Simulation summary

With DFT-HSE06, we obtain for Fd-3m Ge(110) on F-43m SiGe(110) (remark: not checked against measurements) a valence band lineup (Ge measured from SiGe) of 0.39 eV and a conduction band lineup (Ge measured from SiGe) of 0.08 eV.
With DFT-r2SCAN, we obtain for the Si (110)–Sc$_{5}$Si$_{3}$ interface, with S segregation an interface energy of -0.13 J/m².
With r2SCAN+rVV10, we obtain for Fdd2 Ba3P4(010) on P-3m1 MgCl2(0001) a separation work of 0.20 J/m², a minimum interfacial distance of 3.40 Å and an interface dipole (ID) of 0.22 eV.
With a dielectric-dependent hybrid + spin-orbit coupling, we obtain for the junction between β-AlGa$_{0.75}$In$_{0.25}$O$_{3}$ and β-Al$_{0.5}$In$_{0.25}$Ga$_{1.25}$O$_{3}$ on β-Ga$_{2}$O$_{3}$($\bar{2}$01) a conduction band lineup (β-Al0.5In0.25Ga1.25O3 measured from β-AlGa0.75In0.25O3) of -0.351 eV, a calculated bandgap of β-AlGa0.75In0.25O3 of 5.746 eV and a calculated bandgap of β-Al$_{0.5}$In$_{0.25}$Ga$_{1.25}$O$_{3}$ of 5.183 eV.
Calculations on the junction between β-Al$_{1.25}$In$_{0.5}$Ga$_{0.25}$O$_{3}$ and β-AlGa$_{0.5}$In$_{0.5}$O$_{3}$ on β-Ga$_{2}$O$_{3}$($\bar{2}$01) with a dielectric-dependent hybrid + spin-orbit coupling yield a conduction band lineup (β-AlGa0.5In0.5O3 measured from β-Al1.25In0.5Ga0.25O3) of -0.335 eV, a calculated bandgap of β-Al$_{1.25}$In$_{0.5}$Ga$_{0.25}$O$_{3}$ of 5.586 eV and a calculated bandgap of β-AlGa0.5In0.5O3 of 5.128 eV.
Calculations on cubic ZnS (110)/CuAlS$_{2}$ (110) with r2SCAN+rVV10 (remark: this method missed its lab check) yield a conduction band lineup (ZnS measured from CuAlS$_{2}$) of -0.51 eV.
With r2SCAN+rVV10 with HSE06 band edges, we obtain for the MgO (001)/W (110) interface an n-type Schottky barrier height of 3.25 eV.
Calculations on La$_{4}$Ti$_{3}$O$_{12}$ (0001)/SnO$_{2}$ (101) with r2SCAN+rVV10 with HSE06 band edges yield a valence band lineup (La$_{4}$Ti$_{3}$O$_{12}$ measured from SnO$_{2}$) of 0.90 eV and a conduction band lineup (La$_{4}$Ti$_{3}$O$_{12}$ measured from SnO$_{2}$) of 2.54 eV.